According to r2SCAN, 1/6[11-2](111) slip in gallium monoarsenide (GaAs) [F-43m, #216] (glide set, n = 2×10²⁰ cm⁻³) (remark: not checked against measurements) has an unstable stacking fault energy γ_usf with relaxation only normal to the slip plane of 1329 mJ/m², a u_max/u_slip on the γ-line, with relaxation only perpendicular to the slip plane of 0.5, a theoretical shear strength from the maximum slope of the γ-surface slip path, with relaxation only perpendicular to the slip plane of 18.74 GPa and a γ-surface energy at the full slip vector, atoms relaxed only perpendicular to the slip plane of 52.8 mJ/m².
According to r2SCAN, 1/2[1-10](111) slip in aluminium antimonide (AlSb) [F-43m, #216] (shuffle set, 3% compressive strain normal to the slip plane, including work against the constant normal stress) (remark: not checked against measurements) has an unstable stacking fault energy γ_usf with relaxation only normal to the slip plane of 999 mJ/m², a u_max/u_slip on the γ-line, with relaxation only perpendicular to the slip plane of 0.5 and a theoretical shear strength from the maximum slope of the γ-surface slip path, with relaxation only perpendicular to the slip plane of 7.90 GPa.